Within r²SCAN, YInN2 in P3m1 is found to have a bulk modulus of 139 GPa. Within r²SCAN, Pb2Re2O9 in No. 82 is found to have a bulk modulus of 9 GPa. ordered RuGe0.5Si0.5 in No. 4 was studied in r²SCAN, where its bulk modulus equals 202 GPa. Within r²SCAN, Hf2TcB2 in No. 127 is found to have a bulk modulus of 229 GPa. Bi2Ti4O11 in C2/c was studied in r²SCAN+U, where its bulk modulus equals 127 GPa. Within r²SCAN+rVV10, NaInP2 in P-421m is found to have a bulk modulus of 40 GPa. Within r²SCAN, Cs2Hf7O15 in No. 12 is found to have a bulk modulus of 110 GPa. Within GGA-PBEsol, CoBe3Al2 in No. 194 is found to have a bulk modulus of 142 GPa.